Simulation summary

DFT (r2SCAN) gives Cs2RhPdH6 [#225] a V/N of 14.3 Å³/atom. DFT-PBE gives CrFe [#123] a bulk modulus B of 233 GPa. hybrid DFT (HSE06) gives LiFeF4 [#60] a calculated bandgap energy of 5.29 eV. r²SCAN+rVV10 predicts that AgBiP2Se6 [#148] has a reaction energy for release of solid selenium of 0.25 eV per Se atom and a first-stage gravimetric selenium release capacity of 39.6 %. DFT (r2SCAN) gives Ta4CoSi [#124] a magnetic moment of 0.00 μB/atom. DFT (r2SCAN) predicts that Li2MgBr4 [#121] has a density of 2.96 g/cm3, an energy relative to the most stable decomposition products of 38 meV/atom and an energy of cohesion of 3.15 eV atom⁻¹. DFT (r2SCAN) gives Tl4U3O11 [C2/m] (no spin) a formation enthalpy of -2.47 eV atom⁻¹. r²SCAN linear response predicts that TiTc2O6 [C2/m] has a magnon band width W_mag (linear-response method) of 291 meV and a spin-wave velocity (linear response) of 112.2 km/s.